[r2SCAN] oxygen vacancy in low-density amorphous InGaZnO4 (5.53 g/cm³) (remark: a learned potential made the glass; not checked against measurements; the RPA puts such levels lower in energy): standard deviation across samples of the thermodynamic (+2/0) transition level, each charge state at its most stable site = 0.11 eV